CH<sub>3</sub>NH<sub>2</sub>* → CH<sub>3</sub>NH* + H* on Mo(321); rev-vdW-DF2; N-H distance in the transition state (breaking bond): 1.37 Å; magnitude of the transition state's imaginary frequency (rigid slab): 1230 cm-1; net Bader charge on the adsorbate in the transition state: -0.28 e; zero-point correction to the forward barrier: -0.18 eV
the reaction MoO2(NH)Cl* → MoO2NCl* + H* on Mo/N-terminated β-Mo2N(001); rev-vdW-DF2; N-H distance in the transition state (breaking bond): 1.45 Å; magnitude of the transition state's imaginary frequency (rigid slab): 1376 cm-1; net Bader charge on the adsorbate in the transition state: -1.96 e; zero-point correction to the forward barrier: -0.18 eV
the reaction NHNH* → NHN* + H* on Cu(111); rev-vdW-DF2; N-H distance in the transition state (breaking bond): 1.56 Å; magnitude of the transition state's imaginary frequency (rigid slab): 1035 cm-1; net Bader charge on the adsorbate in the transition state: -0.58 e; zero-point correction to the forward barrier: -0.20 eV
reaction of adsorbed hfac with adsorbed N<sub>2</sub>H<sub>4</sub> to give adsorbed Hhfac and adsorbed NH<sub>2</sub>NH on Ru(0001), Hhfac: hexafluoroacetylacetone (enol), hfac: hexafluoroacetylacetonate; rev-vdW-DF2; N-H distance in the transition state (breaking bond): 1.70 Å; O-H distance in the transition state (forming bond): 1.05 Å; magnitude of the transition state's imaginary frequency (rigid slab): 262 cm-1; net Bader charge on the adsorbate in the transition state: -1.27 e; zero-point correction to the forward barrier: -0.08 eV
the reaction NH2* → NH* + H* on Si-terminated C54-TiSi2(111); rev-vdW-DF2; N-H distance in the transition state (breaking bond): 1.47 Å; magnitude of the transition state's imaginary frequency (rigid slab): 1343 cm-1; net Bader charge on the adsorbate in the transition state: -1.26 e; zero-point correction to the forward barrier: -0.20 eV
reaction Hf(N(CH3)2)(NH3)* → Hf(N(CH3)2)(NH2)* + H* on Hf/N-terminated HfN(100); rev-vdW-DF2 (remark: the program warned about an electronic state; the barrier may be too low, as DFT didn't follow the whole path); N-H distance in the transition state (breaking bond): 1.29 Å; magnitude of the transition state's imaginary frequency (rigid slab): 1206 cm-1; net Bader charge on the adsorbate in the transition state: -0.14 e; zero-point correction to the forward barrier: -0.16 eV
NH<sub>3</sub> + F → NH<sub>2</sub> + HF reaction with all species adsorbed on Rh(211); rev-vdW-DF2; N-H distance in the transition state (breaking bond): 1.65 Å; H-F distance in the transition state (forming bond): 1.01 Å; magnitude of the transition state's imaginary frequency (rigid slab): 207 cm-1; net Bader charge on the adsorbate in the transition state: -0.40 e; zero-point correction to the forward barrier: -0.09 eV
N<sub>2</sub>H<sub>4</sub>* → NH<sub>2</sub>NH* + H* on N/Ti-terminated TiN(100); rev-vdW-DF2; N-H distance in the transition state (breaking bond): 1.45 Å; magnitude of the transition state's imaginary frequency (rigid slab): 357 cm-1; net Bader charge on the adsorbate in the transition state: -0.13 e; zero-point correction to the forward barrier: -0.15 eV